La2 P3 Rh4 [#119] by r2SCAN meta-GGA → number of 5d electrons per lanthanum atom in filled states 2.2, lanthanum 5d band centre (filled states only, Fermi level at zero) -2.91 eV, number of 4f electrons per lanthanum atom in filled states 0.2, lanthanum 4f band centre (filled states only, Fermi level at zero) -2.08 eV, number of 4d electrons per rhodium atom in filled states 8.3, rhodium 4d band centre (filled states only, Fermi level at zero) -2.66 eV
Ba7 In2 P2 [#65] by r2SCAN meta-GGA → number of 3p electrons per phosphorus atom in filled states 5.0, phosphorus 3p band centre (filled states only, Fermi level at zero) -2.24 eV
Mg1 P2 Pt7 Sb2 [#139] by r2SCAN meta-GGA → number of 5d electrons per platinum atom in filled states 8.9, platinum 5d band centre (filled states only, Fermi level at zero) -3.55 eV, number of 5s electrons per antimony atom in filled states 1.8, antimony 5s band centre (filled states only, Fermi level at zero) -9.38 eV, number of 5p electrons per antimony atom in filled states 3.1, antimony 5p band centre (filled states only, Fermi level at zero) -3.64 eV
La6RuSe5 [C2/m] by r²SCAN+rVV10 → number of 5d electrons per lanthanum atom in filled states 2.0, lanthanum 5d band centre (filled states only, Fermi level at zero) -2.88 eV, number of 4f electrons per lanthanum atom in filled states 0.2, lanthanum 4f band centre (filled states only, Fermi level at zero) -2.23 eV, number of 4d electrons per ruthenium atom in filled states 7.4, ruthenium 4d band centre (filled states only, Fermi level at zero) -1.99 eV
Ba2In4Ga3Ge [P-4m2] by r2SCAN meta-GGA → number of 5p electrons per barium atom in filled states 5.9, barium 5p band centre (filled states only, Fermi level at zero) -14.15 eV, number of 5s electrons per indium atom in filled states 1.1, indium 5s band centre (filled states only, Fermi level at zero) -5.81 eV, number of 5p electrons per indium atom in filled states 2.1, indium 5p band centre (filled states only, Fermi level at zero) -3.38 eV
Fe1 La6 Sn2 [#189] by r2SCAN meta-GGA → number of 5s electrons per tin atom in filled states 1.3, tin 5s band centre (filled states only, Fermi level at zero) -7.11 eV, number of 5p electrons per tin atom in filled states 3.0, tin 5p band centre (filled states only, Fermi level at zero) -1.77 eV
Ca2 Ir1 Ni1 Sn2 [#72] by r2SCAN meta-GGA → number of 3d electrons per nickel atom in filled states 9.0, nickel 3d band centre (filled states only, Fermi level at zero) -1.85 eV, number of 5d electrons per iridium atom in filled states 8.3, iridium 5d band centre (filled states only, Fermi level at zero) -2.77 eV, number of 5s electrons per tin atom in filled states 1.6, tin 5s band centre (filled states only, Fermi level at zero) -7.86 eV
Ca1 Pd8 Sc3 [#160] by r2SCAN meta-GGA → number of 3d electrons per scandium atom in filled states 1.7, scandium 3d band centre (filled states only, Fermi level at zero) -2.24 eV, number of 4d electrons per palladium atom in filled states 9.3, palladium 4d band centre (filled states only, Fermi level at zero) -3.17 eV
In1 Mg1 Ti1 Zn1 [#47] by r2SCAN meta-GGA → number of 3d electrons per titanium atom in filled states 3.2, titanium 3d band centre (filled states only, Fermi level at zero) -1.15 eV, number of 3d electrons per zinc atom in filled states 10, zinc 3d band centre (filled states only, Fermi level at zero) -7.29 eV, number of 5s electrons per indium atom in filled states 1.4, indium 5s band centre (filled states only, Fermi level at zero) -6.04 eV
As1 F1 O1 [#33] by r²SCAN+rVV10 → number of 4s electrons per arsenic atom in filled states 1.5, arsenic 4s band centre (filled states only, valence band top at zero) -6.75 eV, number of 4p electrons per arsenic atom in filled states 1.6, arsenic 4p band centre (filled states only, valence band top at zero) -3.77 eV, number of 2p electrons per oxygen atom in filled states 4.9, oxygen 2p band centre (filled states only, valence band top at zero) -3.15 eV
Na2Ti(PO4)2 [P-3] by r2SCAN meta-GGA → number of 3d electrons per titanium atom in filled states 1.9, titanium 3d band centre (filled states only, valence band top at zero) -3.71 eV, number of 3p electrons per phosphorus atom in filled states 1.0, phosphorus 3p band centre (filled states only, valence band top at zero) -4.79 eV, number of 2p electrons per oxygen atom in filled states 5.0, oxygen 2p band centre (filled states only, valence band top at zero) -2.51 eV
Ba3 Mg1 O9 Tc2 [#164] by r2SCAN meta-GGA → number of 5p electrons per barium atom in filled states 5.9, barium 5p band centre (filled states only, valence band top at zero) -11.73 eV, number of 4d electrons per technetium atom in filled states 4.6, technetium 4d band centre (filled states only, valence band top at zero) -4.48 eV, number of 2p electrons per oxygen atom in filled states 5.1, oxygen 2p band centre (filled states only, valence band top at zero) -3.67 eV